Calculated properties

Calculations on the reaction LaCp3 → C15H14La* + H* (by C-H scission; LaCp3 = tris(cyclopentadienyl)lanthanum) at a full inhibitor layer of aniline (bound by aniline → C6H6N* + ½ H2; 2.7 per nm²) on clean (110) surface of tungsten (surface cell area 1.48 nm²) with r2SCAN+rVV10 (remark: not checked against measurements; the inhibitors move aside, over an unknown barrier) yield a ΔE_rxn (separated reactants → adsorbed products) of -0.73 eV. Calculations on tetrakis(dimethylamido)hafnium adsorbed on a full inhibitor layer of butyltrihydroxysilane (bound by Si(nBu)(OH)3 → SiC4H11O3* + ½ H2; 5.4 per nm²), less one molecule per cell, on clean (111) surface of copper (surface cell area 1.48 nm²) with transition-state theory on optB88-vdW//r2SCAN+rVV10 (remark: not checked against measurements; the reference layer relaxed to a lower form; with estimated vibrations) yield a lg(k_des/s⁻¹), molecular desorption, T = 150 °C of 10.8 and a lg(k_des/s⁻¹), molecular desorption, T = 250 °C of 12.4. Calculations on the reaction [C6H5N]H* + Hf(NMe2)4 → [C6H5N]Hf(NMe2)3* + HNMe2 (Hf(NMe2)4 = tetrakis(dimethylamido)hafnium) at a full inhibitor layer of aniline (bound by aniline → C6H6N* + ½ H2; 3.3 per nm²) on clean (101̄0) surface of ruthenium (0.92 nm² surface unit cell, gas-phase pressure of 10 Pa) with transition-state theory on rev-vdW-DF2//r2SCAN+rVV10 (remark: not checked against measurements; crowded by its periodic images; its electronic state is in doubt; r2SCAN+rVV10's magnetism here may be an artefact; with estimated vibrations) yield a log₁₀ of the net reaction rate per surface site (s⁻¹) at 150 °C, side reactions ignored of -14.4, a log₁₀ of the net reaction rate per surface site (s⁻¹) at 250 °C, side reactions ignored of -13.0 and a log₁₀ of the net reaction rate per surface site (s⁻¹) at 350 °C, side reactions ignored of -12.0. Calculations on (benzene)(1,3-cyclohexadiene)ruthenium adsorbed on hydroxylated m-ZrO₂(1̄11) surface (4.5 bridging OH/nm²) (surface cell area 1.33 nm²) with transition-state theory on ωB97M-V//r2SCAN+rVV10 (remark: not checked against measurements) yield an Arrhenius activation energy for molecular desorption (250 °C) of 0.99 eV, a lg(k_des/s⁻¹), molecular desorption, T = 150 °C of 6.2, a lg(k_des/s⁻¹), molecular desorption, T = 250 °C of 8.5, a lg(k_des/s⁻¹), molecular desorption, T = 350 °C of 10.0 and a lg(k_des/s⁻¹), molecular desorption, T = 450 °C of 11.1.